Calculated properties

Task: estimate the r²SCAN+rVV10//rev-vdW-DF2 result for CH3OH adsorbed on Ru(0001) precovered with 1.3 (Cp) per nm² (1.59 nm² cell) (remark: the same calculation in rev-vdW-DF2 missed its lab check on clean surfaces).
Answer: E_ads (negative if bound) -0.83 eV

Q: What does PBEsol on HSE06 geometries give for Sc on Hf's site next to interstitial Cu in monoclinic HfO2 in P21/c (charge +1, spin 1/2, about C1 symmetry, nucleus: O with 1 Cu at 1.91 Å and 3 Hf at 2.13 to 2.20 Å, 1.91 Å from the atom with the most spin)?
A: The a_iso(¹⁷O) is -25.7 MHz, the anisotropic part b of the ¹⁷O hyperfine interaction (A∥ = a_iso + 2b) is -18.0 MHz, the ¹⁷O nuclear quadrupole coupling e²Qq/h is -3.44 MHz and the ∫(ρ↑ − ρ↓) dV over the atom's Voronoi cell is 0.107 electrons.

Task: estimate the PBEsol (partly with r²SCAN force constants) + T-matrix and Boltzmann transport result for the Ir_C defect in 4H-silicon carbide in P63mc (4H, C(k) site, q = -1, off-center Ir, no phonon-carrier scattering, orientational average) (remark: the same calculation in r2SCAN missed its lab check on dopants that give free carriers; the defect's scattering is probably a little low; from a small supercell, whose images affect the defect strongly).
Answer: number density of defects degrading the 300 K lattice thermal conductivity by 10% 7.7e+17 cm^-3 and number density of defects degrading the 300 K lattice thermal conductivity by 50% 2e+19 cm^-3

Q: What does LAK on r²SCAN geometries give for BAs (space group F-43m) doped with 5.7×10²⁰ cm⁻³ Se occupying 1.56% of the As sublattice (periodic dopants in charge state q = 0, undoped lattice parameters from r2SCAN, w/o SOC) (remark: not checked against measurements)?
A: The ratio of free-electron concentration to dopant concentration is 1.

Q: What does ωB97X-D3(BJ) give for the transition state of the gas-phase ligand exchange B(CH3)3 + Si(CH3)3(N(CH3)2) → B(CH3)2(N(CH3)2) + Si(CH3)4 (reaction path with 2S+1 = 1)?
A: The abs(ν_imag) is 307 1/cm, the B–Si distance for the extra bond between the two reactants is 2.56 angstrom, the B-Si Mayer bond order (extra bond between the reactants) is 0.15 and the total Hirshfeld charge of the reactant 1 fragment is -0.07 e.

Task: estimate the r²SCAN+rVV10 result for trisilylamine adsorbed on bare Ni(111) (coverage 1.20 per nm², intact) (remark: this method missed its lab check; at best metastable, as a reacted form is lower in r2SCAN+rVV10).
Answer: adsorption energy E_ads (negative = exothermic) -4.47 eV

Q: What does DFT-r2SCAN give for an O atom (bonded to 2 In, 1 Ga and 1 Zn; 2.57 Å from the defect) at interstitial H (charge -1; as H on metal; nearest metals In at 1.8 Å, Zn at 1.9 Å, Ga at 2.3 Å, In at 2.6 Å and In at 3.5 Å) in amorphous In-Ga-Zn oxide (In:Ga:Zn = 2:3:1) (remark: such values missed their lab check; a learned potential made the glass; usually not the lowest form at this charge; includes a lasting rearrangement of the glass)?
A: The NQCC C_Q for ¹⁷O is -1.91 MHz and the η (EFG) is 0.86.

Q: What does B3LYP-D4/C-PCM give for Int-1 of uncatalysed aqueous hydrolysis of Si–O in the SiO2 model cluster Si(OH)2F–OSiH3 (4 further explicit waters, in pure water, associative path; at this point: adduct)?
A: The Si–O distance to the leaving group is 1.653 angstrom.

Q: What does DFT-r2SCAN give for Zr at the Σ5 (001) twist GB in bcc Mo (area per solute atom of 0.99 nm²) (remark: this method missed its lab check)?
A: The E_seg,min (from a bulk Mo substitutional site, negative if bound) is -0.63 eV.

Q: What does HSE06 on r²SCAN geometries give for Ni on Ga's site at the perfect basal screw dislocation in GaN in P63mc (Burgers vector 1/3⟨11-20⟩, line along ⟨11-20⟩, core structure: shuffle set, in the middle of a six-membered ring, one defect per 12.7 Å of line) (remark: not checked against measurements)?
A: The stable q (core site, EF − EV = Eg/2) is -1 e, the stable q (bulk site, EF − EV = Eg/2) is 0.00 e, the charge transition level ε(+2/0) at the dislocation core, relative to the bulk VBM is 0.83 eV, the charge transition level ε(0/-1) at the dislocation core, relative to the bulk VBM is 1.08 eV and the charge transition level ε(0/-1) in the bulk, relative to the VBM is 1.67 eV.

Task: estimate the r²SCAN with HSE06 band edges result for Sn on Al's site in Ga7AlAs8 in F-43m (an ordered alloy) (remark: this method missed its lab check).
Answer: highest stable charge q 1 e and minimum stable charge state 0.00 e

Q: What does RPBE ΔSCF on r²SCAN+rVV10 geometries give for a Cl atom (bonded to 3 W of the surface; one of 4 alike) of reacted SnCl4 (split into Sn (on W) and 4 × Cl (on W)) on pristine W(110) (surface coverage 0.88 nm⁻²) (remark: not checked against measurements; other products may be lower)?
A: The ΔBE(Cl 2p3/2) vs. Cl bonded to Sn in SnCl4(g) (adsorbate-free surface work function Φ added) is -1.87 eV.

Q: What does LAK on r²SCAN geometries give for a Zn atom (bonded to 4 O at 1.93 to 2.08 Å) in amorphous InZnO_x (In/Zn = 1/1) (undefected host, quenched structure no. 5) (remark: such values missed their lab check; a learned potential made the glass)?
A: The ⁶⁷Zn quadrupole coupling constant (C_Q) is -17.5 MHz.

Task: estimate the HSE06 on r²SCAN geometries result for a Zn atom (bonded to 4 O; to 5 O without the defect; 3.42 Å from the defect) at an O vacancy holding two H (charge 0; as one H on metal and a hydroxyl; the missing O was bonded to 3 In; nearest metals In at 2.0 Å, In at 2.2 Å, In at 2.3 Å, Zn at 3.0 Å and In at 3.2 Å) in InGaZnO4 with an amorphous structure (remark: such values missed their lab check; a learned potential made the glass; includes a lasting rearrangement of the glass).
Answer: ⁶⁷Zn quadrupole coupling constant (C_Q) -33.7 MHz

Task: estimate the DFT-HSE06 result for substitutional Hf at the Si site near the interface between SiO2 and the polar faces of 4H-SiC (2.5 Å into the amorphous SiO2 from interface 2, the C face, (000-1), of 4H-SiC against SiO2, at a site bonded to 1 C + 3 O) (remark: one site in one model; its rebonding leaves an atom further out short of a bond; this method missed its lab check).
Answer: Fermi contact term of the C-13 hyperfine interaction on the highest-spin-density atom, charge state -1 104.1 MHz

Task: estimate the PBEsol on r²SCAN geometries result for Hf migration by the vacancy mechanism in Ta2N in P-31m (on Ta's site, paired with a vacancy of Ta) (remark: not checked against measurements).
Answer: impurity–vacancy binding energy (positive if attractive) 0.03 eV

Q: What does DFT-r2SCAN give for an extra Ca atom in amorphous TiO2 (charge +2, mean over cells) (remark: a learned potential made the glass)?
A: The Bader net charge qB of Ca at the top of the migration barrier is 1.59 e, the total magnetic moment at the transition state of migration is 0.0 Bohr magnetons, the dNN(Ca) at the migration transition state is 2.14 angstrom and the host strain energy at the saddle point of the hop is 3.56 eV.

Q: What does HSE06 on r²SCAN geometries give for an O atom (bonded to 1 In and 2 Ga; 2.94 Å from the defect) at an O vacancy holding one H (charge +1; as H on metal; the missing O was bonded to 1 In and 2 Ga; nearest metals Ga at 1.6 Å, Ga at 2.0 Å, In at 2.5 Å, Ga at 3.3 Å and Ga at 3.6 Å) in amorphous InGaO_x (In/Ga = 1/5) (remark: such values missed their lab check; a learned potential made the glass)?
A: The NQCC C_Q for ¹⁷O is 5.60 MHz.

Q: What does r²SCAN+rVV10//rev-vdW-DF2 give for the reaction Al(dmap)I2* → AlI2* + dmap* on Al/Cu-terminated θ-CuAl2(101) (dmap: 1-dimethylamino-2-propoxide) (remark: the same calculation in rev-vdW-DF2 missed its lab check; an earlier saddle may be higher)?
A: The barrier height from the adsorbed reactant to the transition state is 1.07 eV and the transition-state level on the energy profile, with the gas-phase reactant as zero is -0.62 eV.

Q: What does TASK on r²SCAN geometries give for P-4m2 InAlP2 with 3.4×10²⁰ Zn atoms/cm³ occupying 3.12% of the Al positions (neutral dopants arranged periodically in an ordered alloy, fixed undoped r2SCAN cell, without spin-orbit interaction) (remark: the same calculation in HSE06 missed its lab check)?
A: The optical (conductivity) effective mass of holes is 0.589 m_0 and the bare plasma frequency ωp is 0.893 eV.

Q: What does ωB97X-D3(BJ) give for the Hf(NH2)Cl3 + NH3 → Hf(NH2)2Cl2 + HCl protolysis transition state in the gas phase (reaction path with 2S+1 = 1)?
A: The Hf-Cl distance (breaking bond) is 3.01 angstrom, the MBO of the breaking Hf–Cl bond is 0.19, the H-N distance (breaking bond) is 2.70 angstrom, the MBO of the breaking H–N bond is 0.00, the forming Hf–N bond length is 2.03 angstrom and the Mayer bond order of the forming Hf-N bond is 1.11.

Task: estimate the DFT-r2SCAN result for B3 (zinc blende) Zn0.67Mg0.33O with 2.08% of the anion sites substituted by Se (zero stress, one Zn32Mg16O47Se special quasirandom structure (SQS)) (remark: not checked against measurements).
Answer: energy referenced to the wurtzite polymorph 26.8 meV per formula unit

Q: What does r²SCAN+rVV10 give for (Sr, W):ZrO2, antipolar orthorhombic Pbca, Sr/(all cations) = 6.25%, W/(all cations) = 6.25% (zero stress, one Zr28Sr2W2O64 special quasirandom structure (SQS)) (remark: not checked against measurements)?
A: The ΔE relative to the polar Pca2_1 phase is -13.0 meV per formula unit.

Q: What does DFT-r2SCAN give for an O atom (bonded to 3 Hf at 2.05 to 2.11 Å; 2.5 Å from the defect's centre; 3.3 Å into the monoclinic HfO2(001) from the electrode's outer plane) at interstitial O (0.9 Å outside the electrode's outer plane) in a stack of monoclinic HfO2(001) between TiN(111) electrodes (remark: one small model of the interface)?
A: The O Bader charge (ground state) is -1.33 e and the number of electrons gained by the core-ionized atom in bands within ~1 eV of EF is 0.00.